First-principles data

Crystal & Space group & System & Functional & Remark & Isotropic component of the tin-119 hyperfine tensor [MHz] & A_dip(¹¹⁹Sn) (A∥ = A_iso + 2A_dip) [MHz] \\
\hline
rutile SnO2 & P42/mnm & Nb on Sn's site next to Zn on Sn's site, charge +1, spin 1, about C1 symmetry, nucleus: Sn with 6 O at 2.01 to 2.17 Å, 2.17 Å from the atom with the most spin, mean of 2 alike & HSE06 & the isotropic part lacks core polarization & 69.1 & 2.93 \\